First-principles data

short-circuited SrRuO₃/BaTiO₃/SrRuO₃ (001) capacitor with a tetragonal P4mm film and RuO₂-terminated electrodes, 17 cation planes thick, ending in BaO, at -1% biaxial strain, cubic perovskite SrRuO3 strained to fit the film, abrupt single-domain model; spin-polarized r²SCAN+rVV10 on geometries relaxed without spin (remark: the same calculation in r2SCAN+rVV10 missed its lab check; sensitive to spin; a band edge is near the Fermi level in r2SCAN+rVV10, so carriers may spill into the film; includes any change in the interface's bonding); change in the electron barrier on polarization switching (pointing away from the electrode minus toward it) 0.89 eV